Computed values

| Formula | Symmetry | Theory | Result |
|---|---|---|---|
| MnSnS3 | Pnma | r²SCAN+rVV10 | RMS atomic displacement (S, a axis, 298 K) 0.148 angstrom; root mean square displacement (RMSD) of S along the crystallographic b axis at 298 K 0.099 angstrom; rms vibrational amplitude of sulfur in the c direction at 298 K 0.109 angstrom |
| Ca2TaN3 | #36 | DFT (r2SCAN) | ΔE_hull 0.0 meV/atom; cohesive energy Ec 5.89 eV per atom; ρ 5.18 g/cm^3; formation energy with SOC -1.478 eV per atom |